First-principles data

[HSE06] (100)-oriented orthorhombic Hf0.5Zr0.5O2 on amorphous SiO2, Hf atom (bonded to 6 O at 1.94 to 2.59 Å and 1 Si at 2.96 Å; 2.0 Å from the defect's centre; 1.3 Å into the orthorhombic Hf0.5Zr0.5O2 from the interface) at an O vacancy (charge 0; 0.4 Å into the orthorhombic Hf0.5Zr0.5O2 from the interface) in a stack (remark: one small model of the interface; the alloy is an ordered stand-in): IAO atomic charge of hafnium in the electronic ground state = 1.43 e
[HSE06] amorphous HfO2 on amorphous SiO2, Hf atom (bonded to 1 H at 1.83 Å and 6 O at 2.05 to 2.38 Å; bonded to the added H; 0.1 Å into the amorphous SiO2 from the interface) at interstitial H (charge -1; 1.8 Å into the amorphous SiO2 from the interface) in a stack (remark: one small model of the interface): IAO atomic charge of hafnium in the electronic ground state = 1.47 e
[HSE06] (100)-oriented orthorhombic Hf0.5Zr0.5O2 on amorphous Al2O3, Hf atom (bonded to 6 O at 2.07 to 2.32 Å; 2.1 Å from the defect's centre; 1.1 Å into the orthorhombic Hf0.5Zr0.5O2 from the interface) at an O vacancy (charge 0; at the interface) in a stack (remark: one small model of the interface; the alloy is an ordered stand-in): IAO atomic charge of hafnium in the electronic ground state = 1.35 e
[HSE06] HfO2/SiO2/(110) Si heterostructure, Hf atom (bonded to 5 O at 2.00 to 2.07 Å; 2.7 Å from the defect's centre; 2.1 Å into the amorphous HfO2 from the SiO2/HfO2 interface nearest the channel's lower face) at interstitial H (charge +1; 2.4 Å into the amorphous HfO2 from the SiO2/HfO2 interface nearest the channel's lower face) in a stack (remark: one small model of the interface): IAO atomic charge of hafnium in the electronic ground state = 1.61 e
[HSE06] a-HfO2 on a-InGaZn4O7, Hf atom (bonded to 7 O at 2.01 to 2.71 Å; 2.7 Å from the defect's centre; 3.9 Å into the amorphous HfO2 from the interface) at interstitial H (charge +1; 1.8 Å into the amorphous HfO2 from the interface) in a stack (remark: one small model of the interface): IAO atomic charge of hafnium in the electronic ground state = 1.60 e